Calculated properties

| compound | space group | case | method | result |
|---|---|---|---|---|
| CaSe2Y | P4/mmm | - | DFT (PBEsol) | volume 23.8 Å³ per atom |
| AlFLi2O2 | P-3m1 | - | DFT-LDA | formation energy -3.07 eV per atom |
| AsGaHf4N2 | P-6m2 | - | OFR2 | density of states within about 0.2 eV of the Fermi level 0.317 states/eV per atom |
| Ba2ZnF6 | P-3m1 | - | DFT (PBEsol) | shear modulus (Hill average) 33.75 GPa; Young's modulus (Hill average) 88.53 GPa; elastic constant C11 119.8 GPa; elastic constant C12 52.76 GPa; elastic constant C13 59.53 GPa |
| D022 Ni3V | I4/mmm | ε = +1.6% along [001], all other strain components zero | HSE06 hybrid DFT | calculated band gap 0.00 eV |
| ordered AgGaS0.5Se1.5 | C2 | +0.8% (001) biaxial strain | DFT (PBEsol) | lowest optical phonon at the zone centre (negative if imaginary) 25.53 cm⁻¹ |
| ordered Cd0.5Mg0.5Se | Pmc21 | - | HSE06 hybrid DFT | formation energy -1.09 eV per atom |
| ordered TcAs1.5P2.5 | P1 | in the Mn2As3P5 lattice | DFT (PBEsol) | calculated smallest direct gap 0.382 eV |